Calculated properties

gas-phase reaction B(NMe2)2(OH) → B(NMe2)(OH) + NMe2 / a collision-limit estimate on CCSD(T)//PBE0-D3(BJ) (remark: not checked against measurements) / upper limit of log10 k∞ (k∞ in s⁻¹) at 200 °C: -30.5 / upper limit of log10 k∞ (k∞ in s⁻¹) at 300 °C: -21.7 / upper limit of log10 k∞ (k∞ in s⁻¹) at 400 °C: -15.5
the gas-phase reaction [AlMeCl2]2 → 2 AlMeCl2 / a collision-limit estimate on ωB97M-V//PBE0-D3(BJ) (remark: not checked against measurements) / upper limit of log10 k∞ (k∞ in s⁻¹) at 200 °C: 4.5 / upper limit of log10 k∞ (k∞ in s⁻¹) at 300 °C: 6.9 / upper limit of log10 k∞ (k∞ in s⁻¹) at 400 °C: 8.6
the gas-phase reaction ScCp2(NCO) → ScCp2 + NCO / a collision-limit estimate on ωB97M-V//PBE0-D3(BJ) (remark: not checked against measurements) / upper limit of log10 k∞ (k∞ in s⁻¹) at 200 °C: -34.2 / upper limit of log10 k∞ (k∞ in s⁻¹) at 300 °C: -25.0 / upper limit of log10 k∞ (k∞ in s⁻¹) at 400 °C: -18.5
the gas-phase reaction Mo(MeCp)(CO)2(NO) → Mo(CO)2(NO) + MeCp / a collision-limit estimate on r²SCAN-D4//PBE0-D3(BJ) (remark: not checked against measurements) / upper limit of log10 k∞ (k∞ in s⁻¹) at 200 °C: -30.1 / upper limit of log10 k∞ (k∞ in s⁻¹) at 300 °C: -21.2 / upper limit of log10 k∞ (k∞ in s⁻¹) at 400 °C: -14.9
the gas-phase reaction Ta(NtBu)(OMe)3 → Ta(NtBu)(OMe)2 + OMe / a collision-limit estimate on PBE0-D3(BJ) (remark: not checked against measurements) / upper limit of log10 k∞ (k∞ in s⁻¹) at 200 °C: -29.2 / upper limit of log10 k∞ (k∞ in s⁻¹) at 300 °C: -20.4 / upper limit of log10 k∞ (k∞ in s⁻¹) at 400 °C: -14.3
the gas-phase reaction GeH2I2 → GeH2I + I / a collision-limit estimate on ωB97M(2)//PBE0-D3(BJ) (remark: not checked against measurements) / upper limit of log10 k∞ (k∞ in s⁻¹) at 200 °C: -12.5 / upper limit of log10 k∞ (k∞ in s⁻¹) at 300 °C: -7.4 / upper limit of log10 k∞ (k∞ in s⁻¹) at 400 °C: -3.8
gas-phase reaction Ta(tBu)Cl4 → TaCl4 + tBu / a collision-limit estimate on ωB97M-V//PBE0-D3(BJ) (remark: not checked against measurements) / upper limit of log10 k∞ (k∞ in s⁻¹) at 200 °C: 1.1 / upper limit of log10 k∞ (k∞ in s⁻¹) at 300 °C: 4.3 / upper limit of log10 k∞ (k∞ in s⁻¹) at 400 °C: 6.5
gas-phase reaction SnMe3(NHEt) → SnMe3 + NHEt / a collision-limit estimate on ωB97M(2)//PBE0-D3(BJ) (remark: not checked against measurements) / upper limit of log10 k∞ (k∞ in s⁻¹) at 200 °C: -14.1 / upper limit of log10 k∞ (k∞ in s⁻¹) at 300 °C: -8.4 / upper limit of log10 k∞ (k∞ in s⁻¹) at 400 °C: -4.3
gas-phase reaction InH3(OMe2) → InH3 + Me2O / a collision-limit estimate on CCSD(T)//PBE0-D3(BJ) (remark: not checked against measurements) / upper limit of log10 k∞ (k∞ in s⁻¹) at 200 °C: 9.8 / upper limit of log10 k∞ (k∞ in s⁻¹) at 300 °C: 10.9 / upper limit of log10 k∞ (k∞ in s⁻¹) at 400 °C: 11.7
gas-phase reaction Zr(CH2Ph)Cl3 → ZrCl3 + CH2Ph / a collision-limit estimate on r²SCAN-D4//PBE0-D3(BJ) (remark: not checked against measurements) / upper limit of log10 k∞ (k∞ in s⁻¹) at 200 °C: -8.0 / upper limit of log10 k∞ (k∞ in s⁻¹) at 300 °C: -3.3 / upper limit of log10 k∞ (k∞ in s⁻¹) at 400 °C: 0.1
gas-phase reaction AuMe3(C2Me2) → AuMe3 + butyne, C2Me2: 2-butyne, butyne: 2-butyne / a collision-limit estimate on ωB97M(2)//PBE0-D3(BJ) (remark: not checked against measurements) / upper limit of log10 k∞ (k∞ in s⁻¹) at 200 °C: 8.3 / upper limit of log10 k∞ (k∞ in s⁻¹) at 300 °C: 10.0 / upper limit of log10 k∞ (k∞ in s⁻¹) at 400 °C: 11.2
gas-phase reaction Hf(NHtBu)4 → Hf(NHtBu)3 + NHtBu / a collision-limit estimate on PBE0-D3(BJ) (remark: not checked against measurements) / upper limit of log10 k∞ (k∞ in s⁻¹) at 200 °C: -23.6 / upper limit of log10 k∞ (k∞ in s⁻¹) at 300 °C: -15.8 / upper limit of log10 k∞ (k∞ in s⁻¹) at 400 °C: -10.4